an unsupported (001) nanosheet comprising 6 cationic layers of antipolar Pbca-HfO₂ (indexed with a = 10.0 Å, b = 5.2 Å, c = 5.0 Å, clean slab, 2 Hf replaced by La in the middle layers, with 1 O vacancy, per 52 Å² cell) was studied in one-shot HSE06 on r2SCAN+rVV10 orbitals and geometries (remark: not checked against measurements), where its solution energy (hexagonal La₂O₃ consumed, monoclinic HfO₂ formed) equals 0.575 eV per La. Within r2SCAN on r2SCAN+rVV10 geometries, a substrate-free ZrO₂ film 6 cation layers thick, cut parallel to the (001) plane of the monoclinic P21/c crystal (2×1 surface cell, unpassivated surfaces, 2 La_Zr and 1 V_O per 54 Å² supercell, dopants in the central layers of the slab) (remark: not checked against measurements; the doped film is only metastable) is found to have a solution energy (hexagonal La₂O₃ consumed, monoclinic ZrO₂ formed) of 0.391 eV per La and an absolute value of the change in the vacuum potential jump on dopant incorporation of 0.37 eV.